DFT results

Task: estimate the PBEsol result for a neutral Ba vacancy defect (VBa) in rhombohedral AlZn2Ba (No. 160) (32-atom supercell).
Answer: density of states N(E) averaged over approximately EF ± 0.4 eV 0.582 states/eV per atom

Task: estimate the r²SCAN+rVV10 result for a neutral Al-on-Co antisite in Sc2CoAl3 (P63/mmc) (36-atom cell).
Answer: density of states N(E) averaged over approximately EF ± 0.4 eV 0.643 states/eV per atom

Q: What does r2SCAN give for Te replacing I (TeI) in orthorhombic ZrIBr2 (No. 40) (substituted fraction x = 1/8) (remark: doubtful: the cells may differ in a second way, such as a distortion that only some of them made, so their differences needn't come from the stated change)?
A: The density of states N(E) averaged over approximately EF ± 0.4 eV is 0.191 states/eV per atom.

Task: estimate the MS2 result for triclinic Ti3Zr4N7 (No. 2).
Answer: density of states N(E) averaged over approximately EF ± 0.4 eV 0.377 states/eV per atom

Q: What does r2SCAN give for C replacing N (CN) (3-fold site) in hexagonal W2N3 (substituted fraction x = 1/24)?
A: The density of states N(E) averaged over approximately EF ± 0.4 eV is 0.355 states/eV per atom.

Task: estimate the PBEsol result for tetragonal CuSc2Se4 (No. 141).
Answer: density of states N(E) averaged over approximately EF ± 0.4 eV 0.461 states/eV per atom

Task: estimate the rev-vdW-DF2 result for tetragonal Zn2PtTa (No. 99).
Answer: density of states N(E) averaged over approximately EF ± 0.4 eV 0.367 states/eV per atom

Task: estimate the LDA result for a neutral In antisite on the Au site (InAu) in trigonal Sn4In2CuAu (No. 156) (32-atom supercell) (remark: doubtful: the cell, or its vacuum, may be too small for this result).
Answer: density of states N(E) averaged over approximately EF ± 0.4 eV 0.430 states/eV per atom

Q: What does SOGGA give for a neutral La vacancy (site 1 of 3) in La5As4Bi (R-3m) (40-atom cell)?
A: The density of states N(E) averaged over approximately EF ± 0.4 eV is 0.456 states/eV per atom.

Task: estimate the HSE06 result for orthorhombic AuMgSr (No. 62).
Answer: density of states N(E) averaged over approximately EF ± 0.4 eV 0.425 states/eV per atom

Q: What does mTASK give for a neutral Pt vacancy defect (VPt) in tetragonal GaNiPt2 (No. 123) (32-atom supercell)?
A: The density of states N(E) averaged over approximately EF ± 0.4 eV is 0.726 states/eV per atom.

Task: estimate the LDA result for tetragonal Rh2CaP2 (No. 139).
Answer: density of states N(E) averaged over approximately EF ± 0.4 eV 0.532 states/eV per atom

Q: What does PBEsol give for Pd replacing Si (Pd_Si) in A15 V3Si (No. 223) (substituted fraction x = 1/8)?
A: The density of states N(E) averaged over approximately EF ± 0.4 eV is 1.142 states/eV per atom.

Q: What does r2SCAN give for monoclinic Ni5Co2Fe3 (No. 10)?
A: The density of states N(E) averaged over approximately EF ± 0.4 eV is 0.635 states/eV per atom, the DOS spin polarization near EF is -57.75 % and the highest spin magnetic moment among all atomic sites is 2.888 μB.

Task: estimate the PBEsol result for tetragonal Al2AuCuTa8 (No. 89).
Answer: density of states N(E) averaged over approximately EF ± 0.4 eV 0.695 states/eV per atom

Q: What does optPBE-vdW give for tetragonal InAu2Ni (No. 123)?
A: The density of states N(E) averaged over approximately EF ± 0.4 eV is 0.468 states/eV per atom.

Q: What does PBEsol give for a neutral B vacancy defect (VB) (9-fold site) in orthorhombic Mn2MoB4 (No. 71) (35-atom supercell)?
A: The density of states N(E) averaged over approximately EF ± 0.4 eV is 0.463 states/eV per atom, the DOS spin polarization near EF is -4.07 %, the total spin magnetic moment of the cell is 17.81 μB and the highest spin magnetic moment among all atomic sites is 2.134 μB.

Task: estimate the r²SCAN+rVV10 result for monoclinic Al8Rh3Ir3 (No. 6).
Answer: density of states N(E) averaged over approximately EF ± 0.4 eV 0.387 states/eV per atom

Q: What does PBEsol give for tetragonal Pt2ZrHf (No. 99)?
A: The density of states N(E) averaged over approximately EF ± 0.4 eV is 0.868 states/eV per atom, the GH is 54.87 GPa, the VRH-averaged elastic modulus E is 143.6 GPa, the elastic constant C11 is 159.0 GPa, the elastic constant C12 is 86.45 GPa and the elastic constant C13 is 107.9 GPa.

Q: What does r²SCAN+rVV10 give for orthorhombic CuSr2O3 (No. 71)?
A: The density of states N(E) averaged over approximately EF ± 0.4 eV is 0.126 states/eV per atom.

Q: What does LDA give for a neutral Ge vacancy defect (VGe) (site 2 of 4) in monoclinic NiCo3Ge8 (No. 5) (36-atom supercell)?
A: The density of states N(E) averaged over approximately EF ± 0.4 eV is 0.463 states/eV per atom.

Q: What does LAK give for orthorhombic TaSiGe (No. 42)?
A: The density of states N(E) averaged over approximately EF ± 0.4 eV is 0.251 states/eV per atom.

Q: What does HSE06 give for Re replacing W (ReW) (6-fold site) in monoclinic W5Si3 (No. 15) (substituted fraction x = 1/20)?
A: The density of states N(E) averaged over approximately EF ± 0.4 eV is 0.489 states/eV per atom.

Task: estimate the LDA result for L12 Rh3Ti.
Answer: density of states N(E) averaged over approximately EF ± 0.4 eV 0.914 states/eV per atom

Task: estimate the PBEsol+SOC result for rhombohedral Al3AgTi2 (No. 166).
Answer: density of states N(E) averaged over approximately EF ± 0.4 eV 0.888 states/eV per atom, highest spin magnetic moment among all atomic sites 0.183 μB and highest atom-resolved orbital moment mL in absolute value 0.003 μB

Task: estimate the r2SCAN result for Hf replacing Ta (HfTa) in tetragonal Al4Ta2Sc (No. 139) (substituted fraction x = 1/8).
Answer: density of states N(E) averaged over approximately EF ± 0.4 eV 0.461 states/eV per atom

Q: What does PBEsol give for a neutral Au-on-Pd antisite in Pd2Au3In3 (P31m) (24-atom cell)?
A: The density of states N(E) averaged over approximately EF ± 0.4 eV is 0.252 states/eV per atom.

Q: What does r2SCAN give for a neutral Pd-on-Mo antisite in Hf2MoPd (Fm-3m) (32-atom cell)?
A: The density of states N(E) averaged over approximately EF ± 0.4 eV is 0.577 states/eV per atom.

Task: estimate the PBEsol result for Al substituting for Ga in Ti2Ga (I4/mmm) (1 in 9).
Answer: density of states N(E) averaged over approximately EF ± 0.4 eV 0.854 states/eV per atom

Q: What does rMS-RPBEl give for a neutral O vacancy (site 1 of 3) in WTi3O8 (Immm) (36-atom cell)?
A: The density of states N(E) averaged over approximately EF ± 0.4 eV is 0.396 states/eV per atom, the DOS spin polarization near EF is 46.07 %, the total spin magnetic moment of the cell is 5.97 μB and the highest spin magnetic moment among all atomic sites is 1.122 μB.

Q: What does PBEsol give for La replacing Y (LaY) in monoclinic InRh2Y2 (No. 12) (substituted fraction x = 1/12) (remark: doubtful: it relaxed to a cell whose proportions differ from the given one's by over 8%)?
A: The density of states N(E) averaged over approximately EF ± 0.4 eV is 0.653 states/eV per atom.

Q: What does PBEsol give for Au replacing Ir (AuIr) in hexagonal Ir3Y5 (No. 193) (substituted fraction x = 1/12)?
A: The density of states N(E) averaged over approximately EF ± 0.4 eV is 0.732 states/eV per atom.